crystal	symmetry	system	functional	remark	result
Co3Pt3Ni	R3m	-	EAM (force field)	-	C44 59.75 GPa; Hill-averaged Poisson ratio 0.362; polycrystalline longitudinal elastic wave velocity v$_{l}$ 4.379 km s⁻¹; polycrystalline transverse sound velocity 2.034 km s⁻¹; θ$_{D}$ from the mean sound velocity 291.5 K
Mg5Ag6Al	C2/m	Mn substituting for Mg (site 3 of 3), 1 in 10	DFT-HSE06	-	DOS within ~0.4 eV of E$_{F}$ 0.240 states/eV per atom; spin polarisation near the Fermi level -4.37 %; net spin magnetisation per cell 4.707 μ_B; highest spin moment of any atom 4.622 μ_B
Mg$_{2}$TaPd$_{9}$	P4/mmm	neutral Pd vacancy (VPd) (site 4 of 4), calculated in a cell of 24 atoms	r2SCAN+SOC	-	DOS within ~0.4 eV of E$_{F}$ 0.606 states/eV per atom
(11$\bar{2}$0) CaCoNi$_{2}$Ga$_{4}$ surface	R$\bar{3}$m	t$_{film}$ = 10.0 Å	HSE12s	doubtful: it includes the strain energy of another functional's geometry	surface energy 1.25 J m⁻²
TiMo2VS8	P3m1	Sc substituting for Mo (site 1 of 2), 1 in 6	r2SCAN+D3(BJ)	-	substitution energy -0.17 eV
(100) ordered Mg$_{0.2}$Cd$_{0.8}$Se surface	I$\bar{4}$	t$_{film}$ = 9.6 Å	DFT (LDA)	-	electron affinity χ 5.01 eV
(11$\bar{2}$0) Cs$_{2}$FeF$_{6}$ surface	P$\bar{3}$m1	t$_{film}$ = 12.2 Å	DFT-PBEsol	doubtful: the gap is so narrow that the bands may be crossed or inverted	theoretical VBM–CBM gap 0.13 eV
TiMoCoAl	F$\bar{4}$3m	Nb on the Ti site (NbTi), 25% Nb-doped	TASK	-	DOS within ~0.4 eV of E$_{F}$ 0.492 states/eV per atom; spin polarisation near the Fermi level 14.47 %; net spin magnetisation per cell 15.79 μ_B; highest spin moment of any atom 1.853 μ_B
Ba$_{2}$PbBr$_{3}$I$_{3}$	P$\bar{6}$2m	-	DFT-HSE06	-	effective mass of electrons 0.69 m0
Sn$_{3}$Ge$_{7}$Si$_{2}$	C2	neutral Sn vacancy (VSn) (next to 3 Ge and 1 Sn), calculated in a cell of 36 atoms	HISS	-	DOS within ~0.4 eV of E$_{F}$ 0.135 states/eV per atom
La7Ir2Te2	Imm2	neutral Te-on-Ir antisite, 33-atom cell	DFT-r2SCAN	-	average displacement of first-nearest-neighbor atoms away from the defect site 0.201 Å; maximum host-atom displacement 0.508 Å
Hf2TiInN	P4/mmm	neutral In-on-Ti antisite, 30-atom cell	DFT-PBEsol	-	average displacement of first-nearest-neighbor atoms away from the defect site 0.223 Å; maximum host-atom displacement 0.223 Å
Li$_{2}$TiO$_{3}$	C2/c	neutral antisite Li on the Ti sublattice (LiTi), calculated in a cell of 36 atoms	DFT-PBEsol	-	net spin magnetisation per cell 2.995 μ_B; highest spin moment of any atom 0.378 μ_B
Ni$_{4}$Au$_{2}$CuAg$_{2}$	C2/m	-	DFT-HSE06	-	net magnetization 0.43 μB/atom
LaPtSn	P31m	neutral Pt vacancy (VPt) (next to 3 La and 6 Sn), calculated in a cell of 27 atoms	DFT-r2SCAN	-	DOS within ~0.4 eV of E$_{F}$ 0.415 states/eV per atom
Ca$_{3}$InO	Pm$\bar{3}$m	Cd on the Ca site (CdCa), 1 of 21 replaced	SevenNet-0 (machine-learned potential)	-	substitution energy 1.16 eV